DFT results

1. ZrZnGe in P4/nmm: r2SCAN unscreened plasma energy of free electrons 3.24 eV, least unscreened plasma energy over polarisations 2.95 eV, lowest plasmon 16.87 eV, sunlight absorbed by an opaque piece 47 %, daylight through a 10 nm film 21 %, width of hyperbolic range 0.00 eV
2. SrNi₂SnSb in P4/nmm: r2SCAN unscreened plasma energy of free electrons 4.59 eV, least unscreened plasma energy over polarisations 4.17 eV, lowest plasmon 14.04 eV, plasmonic quality −ε1/ε2 at 633 nm 0.40, sunlight absorbed by an opaque piece 43 %, daylight through a 10 nm film 47 %